Calculated properties

Formula; Space group; Case; Theory; Remark; Highest zone-center phonon [cm-1]
tetragonal YCuZnIn2; I4mm; -; PET-OMat-S (machine-learned potential); without LO-TO splitting; 260
tetragonal Co5WSi4; P4/mmm; -; DFT-PBEsol; without LO-TO splitting; 397
La6GeAs2; Amm2; -; SevenNet-0 (machine-learned potential); without LO-TO splitting; 149
B2 MnNi; Pm-3m; -; PET-OMat-S (machine-learned potential); without LO-TO splitting; 243
rhombohedral LiScO2; R-3m; -; r²SCAN+D3(BJ); without LO-TO splitting; 832
monoclinic C7H4Br2S; P21/m; -; SevenNet-0+D3(BJ) (machine-learned potential); "doubtful: it relaxed to a cell whose proportions differ from the given one's by over 8%; without LO-TO splitting"; 3176
tetragonal Ga2AlAs3; I-4m2; +1.2% biaxial strain in the (001) plane; GFN1-xTB (tight binding); without LO-TO splitting; 326
orthorhombic Co4PtNi; Pmm2; -; EAM (force field); without LO-TO splitting; 301
cubic LiRa2ReO6; Fm-3m; -; DFT-PBEsol; without LO-TO splitting; 782
hexagonal Sr3Mg3In2Ga; P-62m; -; PET-OMAD-S (machine-learned potential); without LO-TO splitting; 186
CdSnSeTe; -; 2D slab, +2% biaxial strain in its plane; DFT-r2SCAN; without LO-TO splitting; 173
RhPdIn2; Fm-3m; -; HISS; without LO-TO splitting; 160